K3Ta2TcO8F (No. 63) was studied in DFT-r2SCAN, where its highest magnetic moment on any atom equals 1.41 μ_B, its μ_0M_s equals 0.00 T and its energy of the lowest non-ferromagnetic order relative to the ferromagnetic state equals -72 meV per magnetic atom. Within DFT-r2SCAN, Co2Pd5PbSeS (No. 107) is found to have a highest magnetic moment on any atom of 1.39 μ_B, a μ_0M_s of 0.21 T, a Fermi-level spin polarization magnitude of 14 % and an energy of the lowest non-ferromagnetic order relative to the ferromagnetic state of 15 meV per magnetic atom. MnTi2GeO6 (No. 162) was studied in r2SCAN+U, where its highest magnetic moment on any atom equals 4.08 μ_B, its μ_0M_s equals 0.47 T and its energy of the lowest non-ferromagnetic order relative to the ferromagnetic state equals 1 meV per magnetic atom. Within DFT-HSE06, Al2VO4 (Pmmn) is found to have a highest magnetic moment on any atom of 2.11 μ_B, a μ_0M_s of 0.00 T and an energy of the lowest non-ferromagnetic order relative to the ferromagnetic state of -315 meV per magnetic atom. Within DFT-r2SCAN, TbFe2SiC (Cmcm) (remark: 4f moments left out) is found to have a highest magnetic moment on any atom of 1.85 μ_B, a μ_0M_s of 0.00 T, a Fermi-level spin polarization magnitude of 0.00 % and an energy of the lowest non-ferromagnetic order relative to the ferromagnetic state of -120 meV per magnetic atom. Within r2SCAN+U, NiFe2O4 (nickel ferrite) (No. 46) is found to have a highest magnetic moment on any atom of 3.99 μ_B, a μ_0M_s of 0.32 T and an energy of the lowest non-ferromagnetic order relative to the ferromagnetic state of -183 meV per magnetic atom. Measurements on NiFe2O4 (Fd-3m) find an ordered moment of 4.73 μB (for Fe, octahedral site, neutron diffraction). Measurements on NiFe2O4 (spinel, Fd-3m) find a saturation magnetisation of 0.339 T (298 K). Within DFT-r2SCAN, Sr3V2MoGe3 (No. 51) is found to have a highest magnetic moment on any atom of 0.78 μ_B, a μ_0M_s of 0.00 T and a Fermi-level spin polarization magnitude of 0.00 %. Within r2SCAN+U, CuFe(BO3)2 (No. 148) is found to have a highest magnetic moment on any atom of 4.01 μ_B, a μ_0M_s of 0.40 T and an energy of the lowest non-ferromagnetic order relative to the ferromagnetic state of -153 meV per magnetic atom. Within r2SCAN+U, Ti2Ge2O5 (No. 4) (remark: the magnetic order is undecided) is found to have a highest magnetic moment on any atom of 0.63 μ_B, a μ_0M_s of 0.03 T, a Fermi-level spin polarization magnitude of 4 % and an energy of the lowest non-ferromagnetic order relative to the ferromagnetic state of -1 meV per magnetic atom. Within r2SCAN+rVV10, NbFeNiAs (Pmm2) (remark: the magnetic order is undecided) is found to have a highest magnetic moment on any atom of 2.92 μ_B, a μ_0M_s of 0.64 T, a Fermi-level spin polarization magnitude of 23 % and an energy of the lowest non-ferromagnetic order relative to the ferromagnetic state of 0.0 meV per magnetic atom. Within DFT-r2SCAN, MoMn (No. 221) is found to have a highest magnetic moment on any atom of 2.74 μ_B, a μ_0M_s of 0.58 T and a Fermi-level spin polarization magnitude of 49 %. Mg4Ti3VN8 (No. 166) was studied in DFT-r2SCAN, where its highest magnetic moment on any atom equals 0.70 μ_B, its μ_0M_s equals 0.00 T, its Fermi-level spin polarization magnitude equals 0.00 % and its energy of the lowest non-ferromagnetic order relative to the ferromagnetic state equals -7 meV per magnetic atom. CaYFe2Ge2Si2 (No. 38) was studied in DFT-r2SCAN, where its highest magnetic moment on any atom equals 1.98 μ_B, its μ_0M_s equals 0.00 T and its Fermi-level spin polarization magnitude equals 0.00 %. Within DFT-r2SCAN, CuHfO3 (No. 2) is found to have a highest magnetic moment on any atom of 0.61 μ_B and an energy of the lowest non-ferromagnetic order relative to the ferromagnetic state of -40 meV per magnetic atom. Within r2SCAN+U, MnO (manganese(II) oxide) (No. 61) is found to have a highest magnetic moment on any atom of 3.99 μ_B, a μ_0M_s of 0.00 T and an energy of the lowest non-ferromagnetic order relative to the ferromagnetic state of -128 meV per magnetic atom. When MnO (Fm-3m) is measured, the ordered moment is 4.58 μB (for Mn). TlPd2TiO5 (No. 47) was studied in DFT-r2SCAN (remark: the magnetic order is undecided), where its highest magnetic moment on any atom equals 0.13 μ_B, its μ_0M_s equals 0.00 T, its Fermi-level spin polarization magnitude equals 16 % and its energy of the lowest non-ferromagnetic order relative to the ferromagnetic state equals 2.2 meV per magnetic atom.